First-principles data

r2SCAN gives ScTi₂ (P6̄2m, hexagonal) a net magnetization of 0.00 μ_B/atom.